r²SCAN gives the (100) surface plane of Au₄In₂SnSb in #139 (11.2 Å film) a mean distance to the nearest neighbour of 2.783 Å, a distance between the film's outermost nuclei of 8.626 Å and a shortest distance between two atoms of 2.715 Å. GGA-PBEsol gives the (111) surface plane of SmTl₃ in #221 (8.2 Å film) a mean distance to the nearest neighbour of 3.315 Å, a distance between the film's outermost nuclei of 5.533 Å and a shortest distance between two atoms of 3.270 Å. r²SCAN gives the (100) surface plane of SrRh₂Zn₂ in #139 (4.3 Å film) a mean distance to the nearest neighbour of 2.566 Å, a distance between the film's outermost nuclei of 2.449 Å and a shortest distance between two atoms of 2.436 Å. GGA-PBEsol gives the (11-20) surface plane of MoCrC in #156 (4.4 Å film) a mean distance to the nearest neighbour of 1.951 Å, a distance between the film's outermost nuclei of 3.108 Å and a shortest distance between two atoms of 1.879 Å. HSE predicts that the (010) surface plane of In₂Al₃P₃As₂ in #44 (8.1 Å film) has a mean distance to the nearest neighbour of 2.417 Å, a distance between the film's outermost nuclei of 6.680 Å and a shortest distance between two atoms of 2.338 Å. r²SCAN predicts that the (001) surface plane of Ti₂IrRh in #63 (8.5 Å film) has a mean distance to the nearest neighbour of 2.540 Å, a distance between the film's outermost nuclei of 6.513 Å and a shortest distance between two atoms of 2.466 Å. HSE gives the (010) surface of Al2BAs3 in Imm2 (17.1 Å film) a mean distance to the nearest neighbour of 2.220 Å, a distance between the film's outermost nuclei of 15.29 Å and a shortest distance between two atoms of 2.082 Å. HSE gives a freestanding sheet of InGaCl₆ a mean distance to the nearest neighbour of 2.398 Å, a height between the outermost atoms of 2.781 Å, a lattice constant a of 6.305 Å, a mean distance from In to its 6 nearest neighbours of 2.527 Å and a mean distance from Ga to its 6 nearest neighbours of 2.380 Å. GGA-PBEsol gives a (110) film of PdAl2 (about 15 Å thick, with Si for the outermost Al) a mean distance to the nearest neighbour of 2.489 Å, a height between the outermost atoms of 12.29 Å and a distance from a replaced site to the nearest atom of the rest of the film of 2.416 Å. r²SCAN gives the (100) surface plane of TaAl in #141 (9.8 Å film) a mean distance to the nearest neighbour of 2.757 Å, a distance between the film's outermost nuclei of 7.896 Å and a shortest distance between two atoms of 2.716 Å. r²SCAN gives the (100) surface plane of Zr₂AgAl₂ in #127 (13.2 Å film) a mean distance to the nearest neighbour of 2.689 Å, a distance between the film's outermost nuclei of 12.20 Å and a shortest distance between two atoms of 2.559 Å. r²SCAN gives the (100) surface of CeCu2Si2 in I4/mmm (6.0 Å film) a mean distance to the nearest neighbour of 2.486 Å, a distance between the film's outermost nuclei of 4.223 Å and a shortest distance between two atoms of 2.325 Å. r²SCAN gives the (001) surface plane of Zr₄CuSe₄S₄ in #216 (10.4 Å film) a mean distance to the nearest neighbour of 2.493 Å, a distance between the film's outermost nuclei of 8.082 Å and a shortest distance between two atoms of 2.324 Å. HSE06+D3 gives a freestanding sheet of Sn₂SSe₃ in #2 (2 layers) a mean distance to the nearest neighbour of 2.633 Å, a height between the outermost atoms of 9.649 Å and a mean spacing of the layers of 6.488 Å. r²SCAN gives the (11-20) surface plane of PdAuBi₆ in #148 (3.5 Å film) a mean distance to the nearest neighbour of 2.785 Å, a distance between the film's outermost nuclei of 2.475 Å and a shortest distance between two atoms of 2.700 Å. r²SCAN gives the (110) surface of Nb2VW in Fm-3m (4.5 Å film) a mean distance to the nearest neighbour of 2.601 Å, a distance between the film's outermost nuclei of 2.322 Å and a shortest distance between two atoms of 2.597 Å.